First-principles data

According to r²SCAN+rVV10//rev-vdW-DF2, SiCl/Mo(321) (remark: the same calculation in rev-vdW-DF2 missed its lab check; some starts fell apart, so it may be short-lived) has a ΔEf (vs. SiH4(g), HCl(g), H2(g)) of -2.99 eV.